Ir (Fm-3m), substitutional-interstitial Ti-H pair (Ti on the Ir site), 108-site cell, d_pair = 4.30 Å, 1 host neighbor in common, CN(H–Ir) = 6
functional: PBEsol on rescaled r2SCAN geometries
remark: not checked against measurements
E_bind (> 0 attractive, < 0 repulsive): 0.035 eV

single Pb atom on unsupported monolayer hexagonal BN with a one-ring, six-atom pore
functional: rev-vdW-DF2 on r2SCAN+rVV10 geometries
remark: the same calculation in r2SCAN+rVV10 missed its lab check
−ΔE_ads at the most stable site, relative to the free atom: 5.19 eV
penetration transition-state energy vs. free atom: -5.13 eV
energy relative to an adatom on the pristine sheet at its deepest site: -4.71 eV
energy at the through-sheet saddle point with respect to an adatom on the defect-free sheet: -4.64 eV